DFT results

| Formula | Case | Functional | Remark | Result |
|---|---|---|---|---|
| Ir(CH2CHCH2)(CO)3 + CH3CH2I → Ir(CH2CHCH2)(C2H5)I(CO)3 (gas phase, oxidative addition) | - | transition-state theory with Eckart tunneling on ωB97M-V//ωB97X-D3(BJ) | this method missed its lab check on rates; may be far slower at low pressure; backside and radical paths weren't searched | base-10 logarithm of the high-pressure-limit probability of reaction per collision at 100 °C -29.9; base-10 logarithm of the high-pressure-limit probability of reaction per collision at 200 °C -24.7; base-10 logarithm of the high-pressure-limit probability of reaction per collision at 300 °C -21.4; base-10 logarithm of the high-pressure-limit probability of reaction per collision at 400 °C -19.0 |
| homogeneous gas-phase protolytic reaction between AlF3 and HBr producing AlBrF2 and HF | - | transition-state theory with Eckart tunneling on ωB97M-V//ωB97X-D3(BJ) | this method missed its lab check on rates; overstated, as the saddle lies below the reactants | base-10 logarithm of the high-pressure-limit probability of reaction per collision at 100 °C -3.0; base-10 logarithm of the high-pressure-limit probability of reaction per collision at 200 °C -2.3; base-10 logarithm of the high-pressure-limit probability of reaction per collision at 300 °C -2.1; base-10 logarithm of the high-pressure-limit probability of reaction per collision at 400 °C -2.2 |
| gas-phase ligand-exchange reaction ReCl5 + SiH3N(CH3)2 → Re(N(CH3)2)Cl4 + SiH3Cl | - | transition-state theory with Eckart tunneling on ωB97M-V//ωB97X-D3(BJ) | not checked against measurements; overstated, as the saddle lies below the reactants; strong spin-orbit coupling is left out | base-10 logarithm of the high-pressure-limit probability of reaction per collision at 100 °C -5.5; base-10 logarithm of the high-pressure-limit probability of reaction per collision at 200 °C -5.8; base-10 logarithm of the high-pressure-limit probability of reaction per collision at 300 °C -6.0; base-10 logarithm of the high-pressure-limit probability of reaction per collision at 400 °C -6.1 |
| gas-phase reaction in which H2S adds oxidatively to the acetylacetonato complex Ir(acac)(CO)2 to produce IrH(acac)(SH)(CO)2 | acac: acetylacetonate | transition-state theory with Eckart tunneling on ωB97M-V//ωB97X-D3(BJ) | this method missed its lab check on rates; may be far slower at low pressure | base-10 logarithm of the high-pressure-limit probability of reaction per collision at 100 °C -15.9; base-10 logarithm of the high-pressure-limit probability of reaction per collision at 200 °C -13.4; base-10 logarithm of the high-pressure-limit probability of reaction per collision at 300 °C -11.7; base-10 logarithm of the high-pressure-limit probability of reaction per collision at 400 °C -10.5 |
| the gas-phase abstraction SiF4 + SiCl3 → SiF3 + SiCl3F | - | transition-state theory with Eckart tunneling on ωB97M-V//ωB97X-D3(BJ) | - | base-10 logarithm of the high-pressure-limit probability of reaction per collision at 100 °C -22.4; base-10 logarithm of the high-pressure-limit probability of reaction per collision at 200 °C -18.6; base-10 logarithm of the high-pressure-limit probability of reaction per collision at 300 °C -16.1; base-10 logarithm of the high-pressure-limit probability of reaction per collision at 400 °C -14.4 |
| CoCl2 + SiH2Cl2 → Co(SiH2Cl)Cl3 (gas phase, oxidative addition) | - | transition-state theory with Eckart tunneling on ωB97M-V//ωB97X-D3(BJ) | this method missed its lab check on rates; needs a change of spin, so may be far slower; may be far slower at low pressure; a path in another spin may be far faster | log10 of the reaction probability per collision (100 °C, sextet path, high-pressure limit) -60.3; log10 of the reaction probability per collision (200 °C, sextet path, high-pressure limit) -48.4; log10 of the reaction probability per collision (300 °C, sextet path, high-pressure limit) -40.6; log10 of the reaction probability per collision (400 °C, sextet path, high-pressure limit) -35.1 |
| gas-phase abstraction Sc(Me-amd)3 + H → Sc(CH3NC(CH2)NCH3)(Me-amd)2 + H2 | Me-amd: N,N'-dimethylacetamidinate | transition-state theory with Eckart tunneling on ωB97M-V//ωB97X-D3(BJ) | not checked against measurements | base-10 logarithm of the high-pressure-limit probability of reaction per collision at 100 °C -6.5; base-10 logarithm of the high-pressure-limit probability of reaction per collision at 200 °C -5.7; base-10 logarithm of the high-pressure-limit probability of reaction per collision at 300 °C -5.1; base-10 logarithm of the high-pressure-limit probability of reaction per collision at 400 °C -4.6 |
| gas-phase abstraction by O from the copper amidinate Cu(iPr-amd), yielding Cu(CH3CH(CH3)NC(CH2)NCH(CH3)CH3) and OH | iPr-amd: N,N'-diisopropylacetamidinate | transition-state theory with Eckart tunneling on ωB97M-V//ωB97X-D3(BJ) | not checked against measurements; in ωB97M-V at 300 °C it's limited by collisions, so only an upper bound; overstated, as the saddle lies below the reactants; the pair may be trapped as a complex | base-10 logarithm of the high-pressure-limit probability of reaction per collision at 100 °C 0.0; base-10 logarithm of the high-pressure-limit probability of reaction per collision at 200 °C 0.0; base-10 logarithm of the high-pressure-limit probability of reaction per collision at 300 °C 0.0; base-10 logarithm of the high-pressure-limit probability of reaction per collision at 400 °C 0.0 |
| oxidative addition [Rh(Me-amd)(CO)2] + H2O → [RhH(Me-amd)(OH)(CO)2] in the gas phase | Me-amd: N,N'-dimethylacetamidinate | transition-state theory with Eckart tunneling on ωB97M-V//ωB97X-D3(BJ) | this method missed its lab check on rates; may be far slower at low pressure | base-10 logarithm of the high-pressure-limit probability of reaction per collision at 100 °C -29.1; base-10 logarithm of the high-pressure-limit probability of reaction per collision at 200 °C -24.0; base-10 logarithm of the high-pressure-limit probability of reaction per collision at 300 °C -20.5; base-10 logarithm of the high-pressure-limit probability of reaction per collision at 400 °C -18.1 |
| gas-phase reaction Hf(CH3O)3Cp + HOSiH2OSiH2OH → Hf(OSiH2OSiH2OH)(CH3O)2Cp + CH3OH | second reactant: a molecular model of a pair of neighbouring silanols; surface modeled: silica | transition-state theory with Eckart tunneling on ωB97M-V//ωB97X-D3(BJ) | not checked against measurements; a proton relay through the neighboring OH wasn't searched, and can be far lower; overstated, as the saddle lies below the reactants | base-10 logarithm of the high-pressure-limit probability of reaction per collision at 100 °C -0.9; base-10 logarithm of the high-pressure-limit probability of reaction per collision at 200 °C -2.5 |
| SiCl(CH3)3 + SiHCl → CH3SiHClSiCl(CH3)CH3 (insertion, gas phase) | - | transition-state theory with Eckart tunneling on ωB97M-V//ωB97X-D3(BJ) | this method missed its lab check on rates; may be far slower at low pressure | base-10 logarithm of the high-pressure-limit probability of reaction per collision at 100 °C -15.6; base-10 logarithm of the high-pressure-limit probability of reaction per collision at 200 °C -13.5; base-10 logarithm of the high-pressure-limit probability of reaction per collision at 300 °C -12.2; base-10 logarithm of the high-pressure-limit probability of reaction per collision at 400 °C -11.2 |
| the gas-phase protolysis Sn(CH3O)3(CH3) + CH3OH → Sn(CH3O)4 + CH4 | - | transition-state theory with Eckart tunneling on ωB97M-V//ωB97X-D3(BJ) | this method missed its lab check on rates | base-10 logarithm of the high-pressure-limit probability of reaction per collision at 100 °C -21.8; base-10 logarithm of the high-pressure-limit probability of reaction per collision at 200 °C -18.5; base-10 logarithm of the high-pressure-limit probability of reaction per collision at 300 °C -16.2; base-10 logarithm of the high-pressure-limit probability of reaction per collision at 400 °C -14.6 |